Cd3Te2S (space group P31m, no. 157), bands: hse06, direction: fastest, kelvin: 300, field: 100, length: 50 by ensemble Monte Carlo (on r2SCAN's valleys corrected by HSE06) -> electron v_d,max 1.62 10⁷ cm/s, electric field to reach 90% of the maximum electron drift velocity 19 kV/cm, transient electron drift velocity averaged over the initial 50 nm at 100 kV/cm 3.37 10⁷ cm/s, electron mobility parallel to the electric field (Monte Carlo) 940 cm² V⁻¹ s⁻¹
CuAlS2 (space group P-4m2), bands: hse06, direction: fastest, kelvin: 300, field: 100, length: 50 by ensemble Monte Carlo (on r2SCAN's valleys corrected by HSE06) -> electron v_d,max 1.40 10⁷ cm/s, electric field to reach 90% of the maximum electron drift velocity 38 kV/cm, percentage fall in electron velocity from its maximum on doubling the field 16 %, electron drift velocity at 100 kV/cm 1.24 10⁷ cm/s, average energy per electron in an electric field of 100 kV/cm 0.239 eV, transient electron drift velocity averaged over the initial 50 nm at 100 kV/cm 1.73 10⁷ cm/s
Mg2SiSe4 (space group I-4, no. 82), bands: hse06, direction: fastest, kelvin: 300, field: 100, length: 50 by ensemble Monte Carlo (on r2SCAN's valleys corrected by HSE06) -> electron v_d,max 1.17 10⁷ cm/s, electric field to reach 90% of the maximum electron drift velocity 49 kV/cm, field strength at which the electron drift velocity v_d peaks 77 kV/cm, percentage fall in electron velocity from its maximum on doubling the field 22 %, electron drift velocity at 100 kV/cm 1.12 10⁷ cm/s, average energy per electron in an electric field of 100 kV/cm 0.168 eV
ordered Mg0.5Zn2.5Be2S5 (space group Cm, no. 8), bands: hse06, direction: fastest, kelvin: 300, field: 100, length: 50 by ensemble Monte Carlo (on r2SCAN's valleys corrected by HSE06) -> electron v_d,max 1.53 10⁷ cm/s, electric field to reach 90% of the maximum electron drift velocity 130 kV/cm, percentage fall in electron velocity from its maximum on doubling the field 15 %, electron drift velocity at 100 kV/cm 1.24 10⁷ cm/s, average energy per electron in an electric field of 100 kV/cm 0.080 eV, transient electron drift velocity averaged over the initial 50 nm at 100 kV/cm 1.20 10⁷ cm/s
InGaSe3 (space group Cc), bands: hse06, direction: fastest, kelvin: 300, field: 100, length: 50 by ensemble Monte Carlo (on r2SCAN's valleys corrected by HSE06) -> electron v_d,max 1.28 10⁷ cm/s, percentage fall in electron velocity from its maximum on doubling the field 28 %, electron drift velocity at 100 kV/cm 0.75 10⁷ cm/s, transient electron drift velocity averaged over the initial 50 nm at 100 kV/cm 2.50 10⁷ cm/s
CdZnInSbTe2 (space group Cc, no. 9), bands: hse06, direction: fastest, kelvin: 300, field: 100, length: 50 by ensemble Monte Carlo (on r2SCAN's valleys corrected by HSE06) -> electron v_d,max 1.47 10⁷ cm/s, electric field to reach 90% of the maximum electron drift velocity 5.4 kV/cm, field strength at which the electron drift velocity v_d peaks 7.2 kV/cm, percentage fall in electron velocity from its maximum on doubling the field 25 %, electron drift velocity at 100 kV/cm 0.46 10⁷ cm/s, average energy per electron in an electric field of 100 kV/cm 0.757 eV
ZnInAlS4 (space group Imma, no. 74), bands: hse06, direction: fastest, kelvin: 300, field: 100, length: 50 by ensemble Monte Carlo (on r2SCAN's valleys corrected by HSE06) -> electron v_d,max 1.26 10⁷ cm/s, electric field to reach 90% of the maximum electron drift velocity 110 kV/cm, percentage fall in electron velocity from its maximum on doubling the field 17 %, electron drift velocity at 100 kV/cm 1.07 10⁷ cm/s, average energy per electron in an electric field of 100 kV/cm 0.081 eV, transient electron drift velocity averaged over the initial 50 nm at 100 kV/cm 1.03 10⁷ cm/s
MgZn2Se2S (space group P3m1), bands: hse06, direction: fastest, kelvin: 300, field: 100, length: 50 by ensemble Monte Carlo (on r2SCAN's valleys corrected by HSE06) -> electron v_d,max 1.96 10⁷ cm/s, electric field to reach 90% of the maximum electron drift velocity 42 kV/cm, field strength at which the electron drift velocity v_d peaks 53 kV/cm, percentage fall in electron velocity from its maximum on doubling the field 33 %, electron drift velocity at 100 kV/cm 1.36 10⁷ cm/s, average energy per electron in an electric field of 100 kV/cm 0.871 eV
Li2Ge2S5 (space group Pmm2), bands: hse06, direction: fastest, kelvin: 300, field: 100, length: 50 by ensemble Monte Carlo (on r2SCAN's valleys corrected by HSE06) -> electron v_d,max 1.86 10⁷ cm/s, electron drift velocity at 100 kV/cm 1.25 10⁷ cm/s, average energy per electron in an electric field of 100 kV/cm 0.060 eV, transient electron drift velocity averaged over the initial 50 nm at 100 kV/cm 1.19 10⁷ cm/s
ordered Hg0.4Zn0.6S (space group C2, no. 5), bands: hse06, direction: fastest, kelvin: 300, field: 100, length: 50 by ensemble Monte Carlo (on r2SCAN's valleys corrected by HSE06) -> electron v_d,max 1.88 10⁷ cm/s, electric field to reach 90% of the maximum electron drift velocity 42 kV/cm, field strength at which the electron drift velocity v_d peaks 56 kV/cm, percentage fall in electron velocity from its maximum on doubling the field 32 %, electron drift velocity at 100 kV/cm 1.38 10⁷ cm/s, average energy per electron in an electric field of 100 kV/cm 0.908 eV
ordered Mg0.5Cd0.5SnP2 (space group I-4, no. 82), bands: hse06, direction: fastest, kelvin: 300, field: 100, length: 50 by ensemble Monte Carlo (on r2SCAN's valleys corrected by HSE06) -> electron v_d,max 1.88 10⁷ cm/s, electric field to reach 90% of the maximum electron drift velocity 12 kV/cm, field strength at which the electron drift velocity v_d peaks 18 kV/cm, percentage fall in electron velocity from its maximum on doubling the field 28 %, electron drift velocity at 100 kV/cm 0.76 10⁷ cm/s, average energy per electron in an electric field of 100 kV/cm 0.525 eV
HgZn2Se3 (space group I-4m2, no. 119), bands: hse06, direction: fastest, kelvin: 300, field: 100, length: 50 by ensemble Monte Carlo (on r2SCAN's valleys corrected by HSE06) -> electron v_d,max 1.76 10⁷ cm/s, electric field to reach 90% of the maximum electron drift velocity 15 kV/cm, field strength at which the electron drift velocity v_d peaks 19 kV/cm, percentage fall in electron velocity from its maximum on doubling the field 33 %, electron drift velocity at 100 kV/cm 0.71 10⁷ cm/s, average energy per electron in an electric field of 100 kV/cm 1.202 eV
LiIn2Al3S8 (space group Imm2, no. 44), bands: hse06, direction: fastest, kelvin: 300, field: 100, length: 50 by ensemble Monte Carlo (on r2SCAN's valleys corrected by HSE06) -> electron v_d,max 1.35 10⁷ cm/s, electric field to reach 90% of the maximum electron drift velocity 120 kV/cm, percentage fall in electron velocity from its maximum on doubling the field 14 %, electron drift velocity at 100 kV/cm 1.14 10⁷ cm/s, average energy per electron in an electric field of 100 kV/cm 0.079 eV, transient electron drift velocity averaged over the initial 50 nm at 100 kV/cm 1.08 10⁷ cm/s
Mg2HgIn2SnGe2P8 (space group P-4, no. 81), bands: hse06, direction: fastest, kelvin: 300, field: 100, length: 50 by ensemble Monte Carlo (on r2SCAN's valleys corrected by HSE06) -> electron v_d,max 1.54 10⁷ cm/s, electric field to reach 90% of the maximum electron drift velocity 12 kV/cm, percentage fall in electron velocity from its maximum on doubling the field 13 %, electron drift velocity at 100 kV/cm 0.83 10⁷ cm/s, average energy per electron in an electric field of 100 kV/cm 0.454 eV, transient electron drift velocity averaged over the initial 50 nm at 100 kV/cm 2.79 10⁷ cm/s
rosiaite-type lead metaantimonate, bands: hse06, direction: fastest, kelvin: 300, field: 100, length: 50 by ensemble Monte Carlo (on r2SCAN's valleys corrected by HSE06) -> electron v_d,max 1.79 10⁷ cm/s, electric field to reach 90% of the maximum electron drift velocity 400 kV/cm, electron drift velocity at 100 kV/cm 0.66 10⁷ cm/s, average energy per electron in an electric field of 100 kV/cm 0.051 eV, transient electron drift velocity averaged over the initial 50 nm at 100 kV/cm 0.63 10⁷ cm/s, electron mobility parallel to the electric field (Monte Carlo) 77 cm² V⁻¹ s⁻¹
NaInP (space group C2/m), bands: hse06, direction: fastest, kelvin: 300, field: 100, length: 50 by ensemble Monte Carlo (on r2SCAN's valleys corrected by HSE06) (remark: with couplings borrowed from higher states) -> electron v_d,max 1.08 10⁷ cm/s, electric field to reach 90% of the maximum electron drift velocity 55 kV/cm, percentage fall in electron velocity from its maximum on doubling the field 20 %, electron drift velocity at 100 kV/cm 1.06 10⁷ cm/s, average energy per electron in an electric field of 100 kV/cm 0.191 eV, transient electron drift velocity averaged over the initial 50 nm at 100 kV/cm 1.27 10⁷ cm/s
NaSi3As3 (space group Cmc21, no. 36), bands: hse06, direction: fastest, kelvin: 300, field: 100, length: 50 by ensemble Monte Carlo (on r2SCAN's valleys corrected by HSE06) (remark: with couplings borrowed from higher states) -> electron v_d,max 0.88 10⁷ cm/s, electric field to reach 90% of the maximum electron drift velocity 85 kV/cm, percentage fall in electron velocity from its maximum on doubling the field 8 %, electron drift velocity at 100 kV/cm 0.85 10⁷ cm/s, average energy per electron in an electric field of 100 kV/cm 0.140 eV, transient electron drift velocity averaged over the initial 50 nm at 100 kV/cm 0.88 10⁷ cm/s
cubic spinel zinc thioindate, bands: hse06, direction: fastest, kelvin: 300, field: 26, length: 50 by ensemble Monte Carlo (on r2SCAN's valleys corrected by HSE06) -> electron v_d,max 1.46 10⁷ cm/s, electric field to reach 90% of the maximum electron drift velocity 35 kV/cm, field strength at which the electron drift velocity v_d peaks 48 kV/cm, percentage fall in electron velocity from its maximum on doubling the field 23 %, electron drift velocity at 26 kV/cm 1.08 10⁷ cm/s, average energy per electron in an electric field of 26 kV/cm 0.058 eV
MgIn3SnP5 (space group Cm, no. 8), bands: hse06, direction: fastest, kelvin: 300, field: 100, length: 50, deformation: 0.5 by ensemble Monte Carlo (on r2SCAN's valleys corrected by HSE06, with an input set by hand) (remark: with an input chosen by hand) -> electron v_d,max 2.18 10⁷ cm/s, electric field to reach 90% of the maximum electron drift velocity 12 kV/cm, transient electron drift velocity averaged over the initial 50 nm at 100 kV/cm 3.70 10⁷ cm/s, electron mobility parallel to the electric field (Monte Carlo) 3400 cm² V⁻¹ s⁻¹
ordered MgIn2Se1.5S2.5 (space group R3m, no. 160), bands: hse06, direction: fastest, kelvin: 300, field: 100, length: 50 by ensemble Monte Carlo (on r2SCAN's valleys corrected by HSE06) -> electron v_d,max 1.29 10⁷ cm/s, electric field to reach 90% of the maximum electron drift velocity 110 kV/cm, electron drift velocity at 100 kV/cm 1.11 10⁷ cm/s, average energy per electron in an electric field of 100 kV/cm 0.112 eV, transient electron drift velocity averaged over the initial 50 nm at 100 kV/cm 1.03 10⁷ cm/s, electron mobility parallel to the electric field (Monte Carlo) 160 cm² V⁻¹ s⁻¹
Li3CdGeP3 (space group Cc, no. 9), bands: hse06, direction: fastest, kelvin: 300, field: 100, length: 50 by ensemble Monte Carlo (on r2SCAN's valleys corrected by HSE06) (remark: with couplings borrowed from higher states) -> electron v_d,max 0.90 10⁷ cm/s, electric field to reach 90% of the maximum electron drift velocity 84 kV/cm, percentage fall in electron velocity from its maximum on doubling the field 9 %, electron drift velocity at 100 kV/cm 0.85 10⁷ cm/s, average energy per electron in an electric field of 100 kV/cm 0.086 eV, transient electron drift velocity averaged over the initial 50 nm at 100 kV/cm 0.84 10⁷ cm/s